First-principles data

According to HSE12s, hafnium zirconium carbide (HfZr₂C₂) (C2/m) has a theoretical energy band gap of 0.00 eV.
At the GW (G0W0@PBE) level, VNb (Fd-3m) shows a theoretical energy band gap of 0.00 eV.
At the HSE06 hybrid DFT level, CdHg3Sn4S4 (Cm) shows a theoretical energy band gap of 0.00 eV.
At the HSE06 hybrid DFT level, Sc2Nb2SnGe (Imma) shows a theoretical energy band gap of 0.00 eV.
At the HSE06 hybrid DFT level, Ta₈Ge₃C (P422) shows a theoretical energy band gap of 0.00 eV.
At the r²SCAN+SOC level, TiTaNbIr intermetallic (F4̄3m) (-0.5% biaxial strain parallel to (001)) shows a theoretical energy band gap of 0.00 eV.
At the HSE06 hybrid DFT level, Ta₄CN (C2/m) shows a theoretical energy band gap of 0.00 eV.
At the HSE06 hybrid DFT level, Rh₂PdAl intermetallic (P4/mmm) shows a theoretical energy band gap of 0.00 eV.
At the r2SCAN meta-GGA level, FrPdO2 (Cmcm) shows a theoretical energy band gap of 0.00 eV.
According to HSE06 hybrid DFT, hexagonal InGaO3 (P63/mmc) has a theoretical energy band gap of 3.28 eV. Experimentally, InGaO3 (β-Ga2O3 type, C2/m) has a band gap of 3.3 eV (approximate).
At the HSE06 hybrid DFT level, K3Zn2F7 (I4/mmm) (+1.6% biaxial strain in the (100) plane) shows a theoretical energy band gap of 6.52 eV.
According to HSE06 hybrid DFT, BaHfBi₂ intermetallic (R3̄m) (-2% biaxial strain parallel to (0001)) has a theoretical energy band gap of 0.00 eV.
At the CAM-B3LYP level, ordered Rb₀.₅Li₀.₅O (P6₃/mmc) shows a theoretical energy band gap of 6.47 eV.
According to SCAN+rVV10, Cs₂AsBr₅ (I4mm) has a theoretical energy band gap of 2.68 eV.
According to DFT-LDA, CdAl₂SeTe₃ (P1) has a theoretical energy band gap of 1.57 eV.
According to OFR2, ScNi₄Ag intermetallic (F4̄3m) (keeping the NdNi₄Ag lattice) has a theoretical energy band gap of 0.00 eV.
At the GW (G0W0@HSE06) level, RbPdO₆Br (P312) shows a theoretical energy band gap of 4.08 eV.
According to SG4, copper niobium arsenide (Cu₂NbAs₂) (P3̄m1) has a theoretical energy band gap of 0.00 eV.
According to HSE06 hybrid DFT, ordered Mg₀.₂₅Cd₀.₇₅S (P4̄3m) has a theoretical energy band gap of 2.67 eV.
According to HSEsol+SOC, Ti₂Ta intermetallic (Cmcm) (keeping the Ti₂V lattice) has a theoretical energy band gap of 0.00 eV.
According to r2SCAN meta-GGA, CaZnAl intermetallic (P6̄2m) has a theoretical energy band gap of 0.00 eV.
According to HSE12, ordered Ga₀.₂Al₀.₈As₀.₈Sb₀.₂ (Imm2) has a theoretical energy band gap of 2.01 eV.
At the HSE06 hybrid DFT level, titanium vanadium molybdenum nitride (TiVMo₂N₂) (Imm2) shows a theoretical energy band gap of 0.00 eV.
According to TASK, sodium lead iodide (Na₂PbI₄) (Cmmm) has a theoretical energy band gap of 4.21 eV.